Calculated properties

When rubidium at the strontium position (Rb_Sr) (site 2 of 2) in Sr3Ti2RuO9 in P-3m1, trigonal (1 in 6) is calculated with r2SCAN+rVV10, the density of states within about 0.4 eV of the Fermi level is 0.124 states/eV per atom, the spin polarisation near the Fermi level is -98.03 %, the net spin moment of the cell is 5 μB and the largest spin moment on one atom is 1.551 μB.
When Mn3ZnC in Pm-3m, cubic is calculated with DFT-HSE06, the density of states within about 0.4 eV of the Fermi level is 0.180 states/eV per atom, the spin polarisation near the Fermi level is 19.46 % and the largest spin moment on one atom is 3.662 μB. In the lab, it shows an ordered moment of 1.6 μB (cubic, for Mn, ferromagnetic cubic phase, between 233 K and 380 K).
When rhenium at the iron position (Re_Fe) (site 1 of 2) in ferroferric oxide in Amm2, orthorhombic (1 in 18) is calculated with DFT-HSE06, the density of states within about 0.4 eV of the Fermi level is 0.068 states/eV per atom, the spin polarisation near the Fermi level is -53.25 %, the net spin moment of the cell is 1 μB and the largest spin moment on one atom is 4.059 μB.
We ran vdW-DF-cx on bismuth at the molybdenum position (Bi_Mo) (next to 6 S) in NbMo3S7Se in Pm, monoclinic (1 in 6) and found that its density of states within about 0.4 eV of the Fermi level is 0.220 states/eV per atom.
When a neutral Zn-on-Ge antisite (3-fold site) in CaZnGe in P31m (27-atom cell) is calculated with TM, the density of states within about 0.4 eV of the Fermi level is 0.239 states/eV per atom.
We ran r2SCAN+rVV10 on full-Heusler FeCo2Ge and found that its density of states within about 0.4 eV of the Fermi level is 0.237 states/eV per atom and its largest spin moment on one atom is 3.142 μB.
When Ba2TiRuO6 in P4/mmm, tetragonal is calculated with DFT-r2SCAN, the density of states within about 0.4 eV of the Fermi level is 0.357 states/eV per atom.
When Y substituting for Ca (6-fold site) in Ca3Cu2 in P4/mbm (1 in 18) is calculated with DFT-PBEsol, the density of states within about 0.4 eV of the Fermi level is 0.693 states/eV per atom.
We ran DFT-PBEsol on RuNiCu8Al2 in P3m1, trigonal and found that its density of states within about 0.4 eV of the Fermi level is 0.563 states/eV per atom.
When Cu6Pd2Sn3 in C2/m, monoclinic is calculated with DFT (LDA), the density of states within about 0.4 eV of the Fermi level is 0.296 states/eV per atom.
We ran r2SCAN+SOC on indium at the lead position (In_Pb) (9-fold site) in Sr5Pb3F in Fmmm, orthorhombic (1 in 12) and found that its density of states within about 0.4 eV of the Fermi level is 0.500 states/eV per atom.
When niobium diselenide in P6_3/mmc, hexagonal is calculated with HSE06+D3(BJ), the density of states within about 0.4 eV of the Fermi level is 0.529 states/eV per atom.
We ran DFT-PBEsol on cadmium at the copper position (Cd_Cu) (4-fold site) in paramelaconite (Cu4O3) (1 in 16) and found that its density of states within about 0.4 eV of the Fermi level is 0.344 states/eV per atom, its spin polarisation near the Fermi level is -4.05 %, its net spin moment of the cell is 2.302 μB and its largest spin moment on one atom is 0.404 μB.
We ran DFT-r2SCAN on Cr substituting for Mo (site 2 of 2) in Mo2Ru3Co3 in P-6m2 (1 in 6) and found that its density of states within about 0.4 eV of the Fermi level is 0.875 states/eV per atom.
When MgSc3N in Pm-3m, cubic is calculated with BEEF-vdW, the density of states within about 0.4 eV of the Fermi level is 0.904 states/eV per atom.
When zirconium at the aluminum position (Zr_Al) (6-fold site) in Cu2Al3 in P-3m1, trigonal (1 in 27) is calculated with r2SCAN+SOC, the density of states within about 0.4 eV of the Fermi level is 0.296 states/eV per atom.